Simulation summary

crystal  case  functional  remark  result
α-cristobalite SiO2(101) with 4.9 single silanols per nm²  C atom (in a molecule with no bond to the surface; bonded to 3 H and C) of intact adsorbed (1,3-cyclohexadiene)(methylcyclopentadienyl)iridium, coverage 0.61 per nm²  HSE06 ΔSCF on r²SCAN+rVV10 geometries  not checked against measurements  core-level C 1s binding-energy shift (relative to C bonded to 3 H and C in gaseous Ir(MeCp)(chd)) -0.30 eV
metal-insulator-metal stack of monoclinic (010) HfO2 with (001) TiN electrodes  N atom (bonded to 6 Ti at 2.08 to 2.23 Å; 3.0 Å from the defect's centre; 2.1 Å into the electrode from the electrode's other outer plane) at O on N's site (4.2 Å into the electrode from the electrode's outer plane) in a stack  PBEsol ΔSCF on r²SCAN geometries  atoms' shifts narrowly missed their lab check; one small model of the interface; the stack has a lower, rebuilt form  core-level N 1s binding-energy shift (relative to the same atom without the defect) 0.09 eV; initial-state part of the N 1s shift (relative to the same atom without the defect) 0.06 eV; final-state (screening) part of the N 1s shift (relative to the same atom without the defect) 0.03 eV